According to r2SCAN and r2SCAN+rVV10, trigonal Zn2TeSe (space group P3m1) has an ε(0) of 10.
At the r2SCAN+U level, triclinic TiNaSi2O6 (space group P-1) (for T = 300 K) shows a cubic anharmonic force as a percentage of the harmonic force at classical thermal displacements of 14, a 4ph percentage of the scattering rate of heat-carrying modes of 8 and a coherence contribution to lattice thermal conductivity in percent of 10.